Computed values

We ran PBEsol+D3(BJ) on the (010) face of orthorhombic ordered Cd0.5Hg0.5S (Pmc21, No. 26) (film thickness 21.5 Å) and found that its electron affinity is 5.27 eV.
We ran r2SCAN+SOC on Hf2PdCu (P4/mmm) (remark: doubtful: it includes the strain energy of another functional's geometry) and found that its energy of formation is -0.36 eV per atom.
When the (001) face of orthorhombic LaZr2Sn (Cmcm, No. 63) (film thickness 8.8 Å) is calculated with AM05, the density of states within about 0.2 eV of the Fermi level is 1.339 states/eV per atom.
When a neutral In interstitial in Mg12PtIn3 (P4/mmm) (32-atom cell, from the pure elements) is calculated with DFT (r2SCAN), the defect formation energy is 1.28 eV.
When orthorhombic Lu2HfIn5 (Cmmm, No. 65) is calculated with DFT-PBEsol, the energy of formation is -0.32 eV per atom.
When a neutral Sn antisite on the Ge site (site 5 of 9) in triclinic Sn3Ge9Si2 (P1, No. 1) (simulation box of 28 atoms) is calculated with DFT (LDA), the theoretical gap between filled and empty levels is 0.000 eV.
When the (100) face of tetragonal MnPtCu2 (I4/mmm, No. 139) (film thickness 7.4 Å) is calculated with DFT (r2SCAN), the work function is 4.36 eV.
We ran DFT-PBEsol on the (11-20) face of rhombohedral KGdS2 (R-3m, No. 166) (film thickness 4.0 Å) and found that its mean distance to the nearest neighbour is 2.717 Å, its distance between the film's outermost nuclei is 2.261 Å and its shortest distance between two atoms is 2.578 Å.
We ran DFT (r2SCAN) on a neutral In vacancy in monoclinic InGa2As2Sb (Cm, No. 8) (36-atom cell, chemical potentials of the pure elements) and found that its defect formation energy is 3.44 eV.
When Y3CuZn2 (P4/mmm) is calculated with hybrid DFT (HSE06) (remark: doubtful: it includes the strain energy of another functional's geometry), the energy of formation is -0.34 eV per atom.
When a neutral La antisite on the Ca site in tetragonal CaLaRh2 (P4/mmm, No. 123) (32-atom cell, chemical potentials of the pure elements) is calculated with r2SCAN+SOC (remark: doubtful: it includes the strain energy of another functional's geometry), the defect formation energy is -0.55 eV.
We ran DFT (r2SCAN) on the (001) face of tetragonal ScMn4P2 (P42/mnm, No. 136) (film thickness 9.1 Å) (remark: doubtful) and found that its surface energy is 2.82 J/m².